Calculations on the point defect Ge_Al in cubic Pt₃Al intermetallic [Pm3̄m, No. 221] (1 in 8) with optB88-vdW yield a ΔE_sub of 1.85 eV.
Calculations on the point defect As_Ir in B2 IrAl [Pm3̄m, No. 221] (1 in 16) with r2SCAN+SOC yield a ΔE_sub of 3.91 eV.
Calculations on the point defect Cl_Br in triclinic AuSe₆Br₂ [P1̄, No. 2] (1 in 6) with PET-OMAD-S (machine-learned potential) (remark: doubtful: it includes the strain energy of another functional's geometry) yield a ΔE_sub of -0.05 eV.
Calculations on the point defect Li_Pd in tetragonal Y₂RhPd intermetallic [P4/mmm, No. 123] (1 in 8) with DFT (PBEsol) yield a ΔE_sub of 1.68 eV.
Calculations on the point defect Na_Ru in rutile-type RuO₂ (1 in 8) with DFT-LDA (remark: doubtful: it includes the strain energy of another functional's geometry) yield a ΔE_sub of -0.01 eV.
Calculations on the point defect Ca_V in alpha-Zn₃V₂O₈ (1 in 4) with DFT (PBEsol) (remark: doubtful) yield a ΔE_sub of 5.90 eV.
Calculations on the point defect S_O (site 3 of 4) in triclinic Ag₂CuAsO₄ [P1, No. 1] (1 in 16) with DFT (PBEsol) yield a ΔE_sub of 1.35 eV.
With r2SCAN+rVV10, we obtain for Ag substituting for Ge in GeSe2 [I-42d] (1 in 10) a ΔE_sub of 2.86 eV.